Simulation summary

Within r2SCAN, the magnesium chromium selenide MgCr₂Se₄ (No. 227) (at 600 K) is found to have a frequency below which heat is carried (50%) of 48 cm-1 and a frequency below which heat is carried (90%) of 105 cm-1.
pure-silica chabazite (SiO2) (R-3m) was studied in r2SCAN, where its vibrational free energy (50 K) equals 105 meV/atom, its vibrational free energy (100 K) equals 103 meV/atom, its vibrational free energy (200 K) equals 96 meV/atom, its vibrational free energy (298 K) equals 83 meV/atom, its vibrational free energy (600 K) equals 16 meV/atom and its vibrational free energy (1000 K) equals -123 meV/atom.
Within r2SCAN, the strontium niobium oxide Sr₃Nb₂O₇ (No. 139) (remark: has imaginary modes; may be too low, without LO-TO splitting) is found to have a highest phonon frequency of 749 cm-1.
BiSc(BO₃)₂ (No. 148) was studied in r2SCAN, where its mean on site force constant (Bi) equals 156 N/m, its mean on site force constant (Sc) equals 243 N/m, its mean on site force constant (B) equals 603 N/m and its mean on site force constant (O) equals 303 N/m.
cubic spinel trigermanium tetranitride was studied in r2SCAN, where its strongest Raman line equals 725 cm-1, its strongest Raman line percent of area equals 66, its strongest Raman line efficiency equals 160 ×10⁻⁹ per cm per sr, its total Raman efficiency equals 240 ×10⁻⁹ per cm per sr and its mean electronic permittivity equals 6.31.
Within r2SCAN, caesium cadmium nitrite (No. 146) is found to have a largest shear thickness coupling k2 of 1.0 %, a largest clamped film e31f of 0.14 C/m² and a largest harvesting figure of 0.33 GPa.
Within HSE06 with spin–orbit coupling, electrons as charge carriers in Ga₈As₇P (No. 216) is found to have a Seebeck coefficient at 600 K (doping 1e+18 per cm³) of -283 μV/K, a Seebeck coefficient at 600 K (doping 1e+19 per cm³) of -154 μV/K and a Seebeck coefficient at 600 K (doping 1e+20 per cm³) of -142 μV/K.
Within r2SCAN+rVV10, ZnAl₂Te₂Se₂ (No. 5) is found to have an isochoric specific heat at 298 K of 0.303 J/(g K).